Simulation summary

| Formula | Symmetry | Case | Theory | Remark | Result |
|---|---|---|---|---|---|
| CGeSi2 | P3m1, trigonal | Bi_Ge, 1/9 substitution | r2SCAN | - | DOS near E_F (about ±0.4 eV) 0.234 states/eV per atom |
| Chevrel-phase LaMo6S8 | - | La_i[0], 30-atom supercell | PBE | doubtful: the average over energy may be far from the value at the Fermi level itself, and can even change the other way | DOS near E_F (about ±0.4 eV) 0.159 states/eV per atom |
| Hf2Zr3CN4 | Cm | neutral Zr vacancy (site 1 of 3), 30-atom cell | optB88-vdW | - | DOS near E_F (about ±0.4 eV) 0.259 states/eV per atom |
| CSi | Cm, monoclinic | - | LDA | doubtful | DOS near E_F (about ±0.4 eV) 0.128 states/eV per atom |
| C3Hf5N2 | C2/m, monoclinic | - | PBE | - | DOS near E_F (about ±0.4 eV) 0.230 states/eV per atom |
| CaF2-type CoSi2 | - | - | r2SCAN | - | DOS near E_F (about ±0.4 eV) 0.342 states/eV per atom |
| TiSnS2Te2 | P3m1 | - | PBE+D3(BJ) | doubtful | DOS near E_F (about ±0.4 eV) 0.549 states/eV per atom |
| As4CrI4Mo2W | - | two-dimensional (2D) nanosheet | LDA | - | DOS near E_F (about ±0.4 eV) 0.536 states/eV per atom; spin polarization near the Fermi level 8.26 %; maximum spin magnetic moment on a single atom 0.580 μ_B |
| B2SiTa3 | C2/m, monoclinic | - | LDA | - | DOS near E_F (about ±0.4 eV) 0.358 states/eV per atom |
| CNNbW | P3m1, trigonal | - | rev-vdW-DF2 | - | DOS near E_F (about ±0.4 eV) 0.252 states/eV per atom |
| ThCr2Si2-type BaP2Zn2 | - | V_P[0], 25-atom supercell | PBEsol | doubtful | DOS near E_F (about ±0.4 eV) 0.141 states/eV per atom |
| Se6Sn2Ti | R-3, rhombohedral | - | optB88-vdW | - | DOS near E_F (about ±0.4 eV) 0.466 states/eV per atom |